[r2SCAN meta-GGA] tetragonal Mg5Pd4In4 (space group I4/m): formation energy = -0.5 eV per atom
[r2SCAN meta-GGA] orthorhombic FrLiCm2O4 (space group Cmcm): formation energy = -2.8 eV per atom
[r²SCAN+rVV10] monoclinic Ag3OsBr9 (space group Cc): formation energy = -0.3 eV per atom
[r2SCAN meta-GGA] orthorhombic TiFeSn (space group Pnma): formation energy = -0.2 eV per atom
[r2SCAN meta-GGA] trigonal SrYAu2Zn2 (space group P-3m1): formation energy = -0.7 eV per atom
[r2SCAN meta-GGA] rhombohedral Rb2LiZnF6 (space group R-3m): formation energy = -2.7 eV per atom
[r2SCAN meta-GGA] orthorhombic HfVAl (space group Amm2): formation energy = -0.3 eV per atom
[r2SCAN meta-GGA] Sr2Ir4Ge3Sb (space group P-4m2): formation energy = -0.6 eV per atom
[r2SCAN meta-GGA] tetragonal Ni5GaSb (space group P4/mmm): formation energy = -0.2 eV per atom
[r2SCAN meta-GGA] monoclinic NaVTeO5 (space group P2_1/c): formation energy = -2.0 eV per atom
[r²SCAN+U] NaCaMgFeSi4O12 (space group C2): formation energy = -3.0 eV per atom
[r²SCAN+U] monoclinic Li3Fe2RhO6 (space group C2/m): formation energy = -1.8 eV per atom
[r2SCAN meta-GGA] Zr2NiCu (space group Pm): formation energy = -0.3 eV per atom
[r²SCAN+rVV10] orthorhombic Cs4Ag2BiSb (space group Amm2): formation energy = -0.5 eV per atom
[r²SCAN+U+rVV10] Tl3CuBr9 (space group Cc): formation energy = -0.6 eV per atom
[r2SCAN meta-GGA] triclinic Ag3TcI2F6 (space group P-1): formation energy = -1.5 eV per atom
[r2SCAN meta-GGA] monoclinic Li4HfGeO6 (space group C2): formation energy = -2.5 eV per atom
[r²SCAN+rVV10] Rb3Ce3YS8 (space group R-3m): formation energy = -2.1 eV per atom
[r2SCAN meta-GGA] orthorhombic V6Ge5 (space group Ibam): formation energy = -0.3 eV per atom
[r²SCAN+rVV10] orthorhombic CuInPoSe (space group I2_12_12_1): formation energy = -0.3 eV per atom
[r2SCAN meta-GGA] triclinic Ce2Rh2Ga (space group P-1): formation energy = -0.8 eV per atom
[r²SCAN+rVV10] monoclinic PoI2Br6 (space group C2/c): formation energy = -0.3 eV per atom
[r2SCAN meta-GGA] monoclinic Y2AuGa2 (space group C2/m): formation energy = -0.8 eV per atom
[r2SCAN meta-GGA] Sr2Cu2Ga (space group C2/c): formation energy = -0.2 eV per atom